First-principles data

When a nearest-neighbor Zr<sub>Al</sub>–H<sub>i</sub> pair in wurtzite aluminum nitride (charge -1, spin 1/2, about Cs symmetry, nucleus: Al with 4 N at 1.81 to 1.90 Å, 3.23 Å from the atom with the most spin, mean of 2 alike) is calculated with r²SCAN on HSE06 geometries (remark: the sign means little, as η is near 1), the aluminum-27 nuclear quadrupole coupling eQV_zz/h is 3.70 MHz.
When the band of the torsion of CH3 bonded to C (one mode per cell) at the reacting site after the step O-H* + SiMe3(NEt2) → O-SiMe2(NEt2)* + CH4 on amorphous SiO<sub>2</sub> surface with 4.1 OH groups per nm² (cell area 1.5 nm²) is calculated with rev-vdW-DF2 (remark: such values missed their lab check in r2SCAN+rVV10; one small patch, and a learned potential made the glass; the product may have lower forms; less sure, as it couples to atoms that were held), the harmonic wavenumber is 277 cm⁻¹.
We ran rev-vdW-DF2 on the reaction MoOBr3* → MoOBr2* + Br* on Si-terminated Mo5Si3(110) (remark: this method puts whole depositions too far uphill) and found that its reaction energy with each species adsorbed separately is -0.88 eV.
We ran LC-ωPBE-D3(BJ)/SMD//B3LYP-D4 on H<sub>2</sub>O<sub>2</sub>-induced Ge–Si bond oxidation with F⁻ participation in aqueous medium for a cluster mimicking SiGe (GeH(SiH<sub>3</sub>)(OH)-SiH<sub>3</sub>) (microsolvated by 3 additional waters, 1 M etchant with its components preassociated, oxidation via a stepwise route) (remark: this method missed its lab check) and found that its ΔG(separated reactants → product complex) at 25 °C is -421.2 kJ mol⁻¹.
We ran r²SCAN+rVV10 on a surface N atom (bonded to 3 Ga, and to Si of the adsorbate; 0.2 Å above the adsorbate-free surface's top heavy atom) beside reacted SiCl4 (split into Cl3Si (on Ga and N) and Cl (on Ga)) on bare GaN (10-10) substrate (areal coverage of 1.01 per square nanometer) (remark: other products may be lower) and found that its minimum N–Ga bond length is 2.03 angstrom, its maximum N–Ga bond length is 2.04 angstrom and its N(surface)-Si(adsorbate) bond distance is 1.72 angstrom.
When a single W adatom on monolayer h-BN under 1.5% of biaxial tension is calculated with r²SCAN+rVV10 (remark: functionals disagree on its spin), the nearest-neighbour distance to N at the preferred adsorption site is 2.67 angstrom, the Δz from the clean surface's topmost atom, at the most stable binding site is 2.67 angstrom, the QTAIM (Bader) charge at the minimum-energy site is 0.09 e and the absolute Hirshfeld spin moment of the adatom at its most stable site is 5.52 Bohr magnetons.
When interstitial Bi in a-SiN:H with 20 at.% H (for q = 0, averaged over cells with only the lowest-energy site of each counted) is calculated with PBEsol on r²SCAN geometries (remark: not checked against measurements; the glass is a bond-switching model; this method may prefer other sites), the solution energy with bulk bismuth as the reference state is 2.15 eV and the solution energy referenced to the isolated Bi atom is -0.75 eV.
When the removal of one surface atom as Rh(g) on initially bare Rh(100), after adsorbing 3.5 Br per nm² (1.15 nm² cell) is calculated with RPBE//r²SCAN+rVV10 (remark: not checked against measurements; an upper bound), the removal energy at the easiest site found, with any ligands taken from the surface is 5.25 eV.
We ran r²SCAN on an O vacancy in amorphous In-La oxide (In:La = 5:1) (12 sampled sites that can trap electrons, Fermi level at the conduction band minimum) (remark: a learned potential made the glass; not checked against measurements) and found that its fraction of sites with thermodynamically stable charge state +2 is 92 % and its fraction of sites with thermodynamically stable charge state 0 is 8 %.
We ran r²SCAN+rVV10 on polar orthorhombic Hf<sub>0.75</sub>Zr<sub>0.25</sub>O<sub>2</sub> (space group 29) with a cation-site Si fraction of 3.12% (stress-free, Hf<sub>23</sub>Zr<sub>8</sub>SiO<sub>64</sub> SQS supercell, one configuration) and found that its mass density ρ is 9.199 g/cm3 and its effective frequency of the polar lattice vibrations is 299 cm⁻¹.
When the gas-phase protolysis ScBr3 + HN(CH3)2 → Sc(N(CH3)2)Br2 + HBr is calculated with collision-limit rate theory on PW6B95-D3(BJ)//ωB97X-D3(BJ) (remark: the same calculation in ωB97M-V missed its lab check on rates; no saddle was found, and the real rate may be far lower; the pair may be trapped as a complex), the log10 of an upper limit on the rate constant (cm³ molecule⁻¹ s⁻¹) at 100 °C in the high-pressure limit is -21.3, the log10 of an upper limit on the rate constant (cm³ molecule⁻¹ s⁻¹) at 200 °C in the high-pressure limit is -18.9, the log10 of an upper limit on the rate constant (cm³ molecule⁻¹ s⁻¹) at 300 °C in the high-pressure limit is -17.3 and the log10 of an upper limit on the rate constant (cm³ molecule⁻¹ s⁻¹) at 400 °C in the high-pressure limit is -16.2.
We ran RPBE//rev-vdW-DF2 on the reaction OH* → H* + O* on Al/Cu-terminated θ-CuAl2(101) and found that its activation barrier relative to the adsorbed reactant is 1.19 eV.
When a single Ag adatom at a close-packed step of fcc Co(100) is calculated with transition-state theory on r²SCAN+rVV10 with RPBE's prefactor (remark: this method missed its lab check on barriers; only a scale, as the barrier is under 3 kT), the ledge-diffusion hop rate per path along the step bottom at 400 °C is 9.4e+10 s⁻¹.
We ran HISS on an O vacancy near the interface of amorphous Al2O3 on monolayer MoS2 (2.8 Å into the amorphous Al2O3 from interface 2, at a site bonded to 3 Al) (remark: one site in one model; shallow levels aren't counted; a nearby site is lower; a lower state of another sort isn't counted; a lower structure may be missing) and found that its lowest-energy charge state throughout the monolayer MoS<sub>2</sub> gap is 2 e.
When a Mn<sub>In</sub> center in bixbyite indium oxide (Ia-3, no. 206) (In(C2) site, +2 charge state, 2 unpaired electrons, without free-carrier scattering, defect density 1×10^20 cm^-3, at 300 K, relaxation-time approx.) is calculated with r²SCAN + T-matrix and Boltzmann transport (remark: this method missed its lab check on dopants that give free carriers; the defect's scattering is probably a little low; leaves out scattering by the defect's spin or reorientation; sensitive to a small gap between the defect's levels), the ν at 50% cumulative κ<sub>L</sub> is 1.4 THz and the phonon mean free path (MFP) at which cumulative κ reaches 50% of the total is 130 nm.
We ran LDA on Al<sub>2</sub>SSe<sub>2</sub> quintuple layer of α-In<sub>2</sub>Se<sub>3</sub> type (Se-Al-S-Al-Se from the top) (in a form that is polar, but stacked as AbBaC, on the polar form's lattice) (remark: not checked against measurements) and found that its total energy minus that of the polar structure is 9.71 meV per 5-atom cell.
When Si<sub>2</sub>H<sub>6</sub>(ads) → SiH<sub>3</sub>SiH<sub>2</sub>(ads) + H(ads) on Mo(321) at a F precoverage of 10.8 nm⁻² (surface cell area 1.11 nm²) is calculated with r²SCAN+rVV10//rev-vdW-DF2 (remark: the same calculation in rev-vdW-DF2 missed its lab check on clean surfaces' barriers; an adsorbed state may be short-lived; the saddle is mainly another motion than the bond's breaking; the top lies below the separated reactants or products), the E<sub>TS</sub> − E(separately adsorbed products) is -0.02 eV.
When Ge–Si bond oxidation by peracetic acid in water (Ge(OH)F<sub>2</sub>–SiH<sub>3</sub> cluster model of SiGe) (3 additional explicit water molecules, 1 M etchant, stepwise oxidation, alternative to the lowest pathway found) is calculated with ωB97M-V/C-PCM//B3LYP-D4 (remark: this method missed its lab check; rough, as a constrained structure stands in for a saddle; ωB97M-V's barriers for Ge and SiGe are far above those from measured etch rates), the Gibbs energy of activation at 25 °C taken as the largest increase from the reactants or any preceding minimum is 64.2 kJ mol⁻¹.
When Sc on Cd's site in zinc-blende CdTe (F-43m) is calculated with r²SCAN+rVV10 with HSE06 band edges + a hydrogenic model with r²SCAN's band mass (remark: spin-orbit coupling matters here, and is left out; less sure for a partly filled d or f shell; this method missed its lab check), the (1+/0) donor level above the valence band is 1.56 eV and the donor ionization energy (1+/0) is 0.01 eV.
When an O atom (bonded to 2 In and 2 Zn; 3.62 Å from the defect) at an O vacancy with one H 4.1 Å away (charge -1; as H on metal; the missing O was bonded to 2 In and 2 Zn; the metals nearest to the vacant site are Zn at 1.6 Å, In at 1.8 Å, In at 2.5 Å, In at 3.1 Å and Zn at 3.3 Å) in indium zinc oxide (amorphous, 1 In per 1 Zn) is calculated with r²SCAN (remark: such values missed their lab check; a learned potential made the glass; metals trap two of the electrons, and in HSE06 such forms are almost never as stable as charge +1), the ¹⁷O quadrupole coupling constant (C_Q) is 1.84 MHz and the electric field gradient asymmetry parameter is 0.56.
We ran binary-encounter-Bethe (BEB) theory on G0W0 levels//ωB97X-D3(BJ) on gaseous SnH2(PMe3) (name: dihydrido(trimethylphosphine)tin) (remark: not checked against measurements) and found that its electron-impact ionization rate constant (Maxwellian EEDF, T<sub>e</sub> = 2 eV) is 1.6e-15 m³/s, its electron-impact ionization rate constant (Maxwellian EEDF, T<sub>e</sub> = 3 eV) is 8.8e-15 m³/s, its electron-impact ionization rate constant (Maxwellian EEDF, T<sub>e</sub> = 5 eV) is 4.2e-14 m³/s and its electron-impact ionization rate constant (Maxwellian EEDF, T<sub>e</sub> = 10 eV) is 1.7e-13 m³/s.
We ran r²SCAN ΔSCF on r²SCAN+rVV10 geometries on an O atom (in H2O, which has no bond to the surface; bonded to 2 H; accepting an H bond from N, donating an H bond to O) of reacted H2O2 (split into O (on Ti) and H2O (with no bond to the surface)) on TiN(111) with a full NH adlayer extending the nitrogen sublattice (areal coverage of 1.08 per square nanometer) (remark: not checked against measurements; an idealized termination; other products may be lower) and found that its initial-state part of the O 1s shift (relative to O bonded to H and O in gaseous H2O2, after adding the adsorbate-free surface's work function) is -3.29 eV.
We ran LAK on r²SCAN geometries on a Ga atom (with a share of the trapped electrons; neighbours O at 1.90, 1.91 and 1.98 Å; nearest metal Ga at 2.70 Å; 3.89 Å from the defect) at interstitial H (charge -1; as a hydroxyl; nearest metals In at 2.6 Å, In at 2.6 Å, In at 2.7 Å, In at 2.7 Å and In at 3.1 Å) in indium gallium oxide (amorphous, 3 In per 1 Ga) (remark: such values missed their lab check; a learned potential made the glass; metals trap two of the electrons, and in HSE06 such forms are almost never as stable as charge +1; includes a lasting rearrangement of the glass) and found that its nuclear quadrupole coupling constant C_Q of ⁷¹Ga is -22.5 MHz and its electric field gradient asymmetry parameter is 0.33.
When the band of the O-H stretch of OH bonded to Si (3 modes per cell) at the reacting site after the step O-H* + HfCl4 → O-HfCl3* + HCl on Si(111) with each topmost Si atom capped by a single OH group (cell area 1.2 nm²) is calculated with rev-vdW-DF2 (remark: an idealized termination; the product may have lower forms), the average length of the bonds undergoing the stretching vibration is 0.975 angstrom.
We ran binary-encounter-Bethe (BEB) theory on G0W0 levels//ωB97X-D3(BJ) on gaseous Zr(MeCp)2Me (name: methylbis(methylcyclopentadienyl)zirconium) (remark: not checked against measurements) and found that its maximum total EI cross section is 40.1 Å² and its peak position of the electron-impact ionization cross section is 68 eV.
We ran r²SCAN+rVV10 on the reaction H2O(g) → O(surface) + H2(g) on O-adsorbed Ir(100) (θ = 10.2 O/nm², initially adsorbate-free surface) (1.18 nm² surface cell) (remark: this method missed its lab check; a rebuilt layer, which a real surface needn't reach) and found that its average reaction energy from zero to this coverage is 0.58 eV.
We ran LDA on r²SCAN+rVV10 geometries on cerium substituted on the zirconium site at the 180° domain wall on (010) in ferroelectric Pca2_1 ZrO<sub>2</sub> (locally Pbca boundary, tetragonal motif reversed, polar layers not offset, defect with charge 0 at (0, 0, 0) in the paraelectric parent cell, 54 Å² of boundary per defect, boundary motion via O ions crossing the metal-atom plane) (remark: not checked against measurements) and found that its energy barrier for the domain wall to step through the defect in the easier direction is 0.741 eV, its migration barrier for the domain-wall step through the defect, harder direction is 0.784 eV, its overall migration barrier of the domain wall past the defect in the easier direction is 0.773 eV, its maximum cumulative energy rise as the domain wall passes the defect, harder direction is 0.784 eV and its ΔE‡ for motion of the undefected domain wall, same area of wall is 0.690 eV.
We ran HSE06 on r²SCAN geometries on a Zn atom (with a share of the trapped electrons; neighbours O at 1.96, 2.04 and 2.10 Å; nearest metal Ga at 2.44 Å; 3.69 Å from the defect) at interstitial H (charge -1; as a hydroxyl; nearest metals Ga at 2.4 Å, Zn at 2.5 Å, Zn at 2.5 Å, Zn at 2.7 Å and Zn at 2.7 Å) in amorphous Ga-Zn oxide (Ga:Zn = 1:2) (remark: such values missed their lab check; a learned potential made the glass; metals trap two of the electrons, and in HSE06 such forms are almost never as stable as charge +1; includes a lasting rearrangement of the glass) and found that its QCC C_Q for Zn-67 is -19.5 MHz and its electric field gradient asymmetry parameter is 0.20.
We ran LAK on r²SCAN geometries on an O atom (bonded to 3 Ga; 2.27 Å from the defect) at interstitial H (charge +1; as a hydroxyl; nearest metals Ga at 2.4 Å, Ga at 2.4 Å, Ga at 2.8 Å, Zn at 3.0 Å and Ga at 3.1 Å) in amorphous 1:4:1 indium-gallium-zinc oxide (remark: such values missed their lab check; a learned potential made the glass) and found that its ¹⁷O quadrupole coupling constant (C_Q) is 4.67 MHz.
We ran PBEsol on HSE06 geometries on interstitial H (charge +1; 1.0 Å into the amorphous Hf0.5Zr0.5O2 from the SiO2/Hf0.5Zr0.5O2 interface nearest the channel's lower face; nearest its centre are H at 0.0 Å, O at 1.0 Å and Si at 2.2 Å) in a stack of Hf<sub>0.5</sub>Zr<sub>0.5</sub>O<sub>2</sub> on Si(001) with an interfacial SiO<sub>2</sub> layer (remark: atoms' shifts narrowly missed their lab check; one small model of the interface) and found that its O 1s ΔBE due to the defect (initial state, single atom, r = 1.0 Å from the defect centre) is 2.20 eV, its Si 2p ΔBE due to the defect (initial state, single atom, r = 2.2 Å from the defect centre) is 0.85 eV, its O 1s ΔBE due to the defect (initial state, single atom, r = 2.3 Å from the defect centre) is 0.38 eV, its O 1s ΔBE due to the defect (initial state, single atom, r = 2.5 Å from the defect centre) is 0.25 eV, its defect-induced ΔE<sub>B</sub>(O 1s) (initial state, one atom 2.7 Å from the defect center, lower of 2 distinct values there) is 0.17 eV and its initial-state contribution to the defect-induced O 1s binding-energy shift ΔE<sub>B</sub> of an individual atom 2.7 Å from the defect center (algebraically higher of 2 distinct shifts at that distance) is 0.47 eV.
When a pair made of antisite C on the Si sublattice and a vanadium-for-Si substitution in 4H-silicon carbide (4H polytype, charge -1, spin 1, on the quasi-cubic site of Si and the quasi-cubic site of Si, about C1 symmetry, nucleus: V with 4 C at 2.01 to 2.05 Å, part of the defect and with the most spin) is calculated with r²SCAN on HSE06 geometries (remark: not checked against measurements), the vanadium-51 quadrupolar coupling C<sub>Q</sub> is -2.45 MHz.
We ran HSE06 ΔSCF on r²SCAN+rVV10 geometries on a surface Al atom (bonded to 4 O, and to N of the adsorbate; 1.7 Å below the adsorbate-free surface's top heavy atom) beside intact adsorbed Mo(NtBu)2(NMe2)2 on amorphous Al2O3 with 7.2 OH per nm² (coverage 0.45 per nm²) (remark: its lab check passed, but had no case like this; one small patch, and a learned potential made the glass; the surface is metastable, as it has a lower form; its calibration, in a metal, may not carry over; at best metastable, as a reacted form is lower; a bond of the surface opens) and found that its Al 2p3/2 core ionization energy (relative to the vacuum level of the surface with no adsorbate, calibrated using one experimental peak) is 79.55 eV.